First-principles data

Sc$_{3}$GaS$_{6}$ (space group Cmc2$_{1}$) by r²SCAN → electron effective mass along a 0.81 m_e, electron mass parallel to the b-axis 1.4 m_e, conduction-band effective mass along c 1.4 m_e
SrAgSbTe3 (space group P21/m) by r²SCAN+rVV10 → electron density-of-states effective mass 0.58 m_e, electron effective density of states (Nc) at 300 K 1.1e+19 cm^-3, E$_{CB2}$ − E$_{CB1}$ 0.27 eV, effective mass of a hole (m*$_{h}$) 0.84 m_e, effective hole mass for density of states calculations 2.3 m_e, effective valence band density of states (300 K) 8.6e+19 cm^-3
NiCoTeO6 (space group P42nm) by r²SCAN+U → electron occupation of the 3d subshell per nickel atom 8.1, nickel 3d band centre (filled states only, valence band top at zero) -2.79 eV, electron occupation of the 3d subshell per cobalt atom 6.9, cobalt 3d band centre (filled states only, valence band top at zero) -3.91 eV, electron occupation of the 5s subshell per tellurium atom 0.7, tellurium 5s band centre (filled states only, valence band top at zero) -10.38 eV
Sn$_{4}$Sb$_{2}$P (space group R$\bar{3}$m) by r²SCAN+rVV10 → V$_{zz}$(Sb) 2.84 ×10²¹ V/m², η$_{Q}$(Sb) 0.00, abs(C$_{Q}$) for Sb 37.3 MHz, highest NQR transition frequency for Sb 11.2 MHz, V$_{zz}$(P) -2.21 ×10²¹ V/m², η$_{Q}$(P) 0.00
MnPd$_{3}$In (space group C2/c) by r²SCAN → d$_{NN}$(Mn–Pd) 2.68 angstrom, d$_{NN}$(Pd–In) 2.71 angstrom
BaAg$_{2}$GeSeS$_{3}$ (space group P1) by r²SCAN+rVV10 → conduction-band effective mass 0.31 m_e
YRuIrGa$_{2}$ (space group I$\bar{4}$m2) by r²SCAN → real part of the dielectric function at 633 nm 1.2, absorptive part ε$_{2}$ of the complex permittivity for 633 nm light 18
ZnBrF (space group P2$_{1}$/c) by r²SCAN+rVV10 → hole effective mass along a direction 16° from [10$\bar{1}$] 3.2 m_e, hole effective mass along b 4.2 m_e, hole effective mass along a direction 9° from [101] 7.1 m_e
CaSbTe$_{2}$F (space group P4/nmm) by r²SCAN+rVV10 → ⟨q$_{Bader}$⟩(Ca) 1.61 e, ⟨q$_{Bader}$⟩(Sb) 0.59 e, ⟨q$_{Bader}$⟩(Te) -0.66 e, ⟨q$_{Bader}$⟩(F) -0.88 e
InSnAsSe (space group P3m1) by r²SCAN with spin–orbit coupling → energy separation of the spin-split valence bands 100 meV, spin splitting Δ$_{CB}$ 31 meV, CB spin-splitting coefficient α 0.64 eV Å
MgHf$_{2}$In$_{3}$ (space group Cmmm) by r²SCAN → plasma frequency 4.42 eV, RMS Fermi velocity 6.98 ×10⁵ m/s, product of resistivity and mean free path 18.3 ×10⁻¹⁶ Ω m², lowest free-carrier plasma energy 3.93 eV, maximum Drude plasma frequency 5.13 eV, best-axis ρλ 13.4 ×10⁻¹⁶ Ω m²
Ba$_{7}$Sr$_{4}$Ca (space group C2/m) by r²SCAN → DOS at the Fermi level 0.88 per eV per atom
Ni$_{2}$Pt$_{3}$Au (space group P4/mmm) by r²SCAN → J$_{s}$ 0.40 T, spin polarisation P(E$_{F}$) -60 %
VNi$_{6}$Rh$_{2}$ (space group C2/m) by r²SCAN → smallest nickel–nickel separation d$_{min}$ 2.47 angstrom, d$_{NN}$(V–Rh) 2.50 angstrom
Ca3ScGa4 (space group P4/mmm) by r²SCAN → DOS at the Fermi level 0.47 per eV per atom
C12H25Cl3CuN4 (space group R3) by r²SCAN+rVV10 → V$_{zz}$(Cu) 18.6 ×10²¹ V/m², η$_{Q}$(Cu) 0.00, abs(C$_{Q}$) for Cu 98.9 MHz, highest NQR transition frequency for Cu 49.5 MHz, V$_{zz}$(Cl) 9.68 ×10²¹ V/m², η$_{Q}$(Cl) 0.21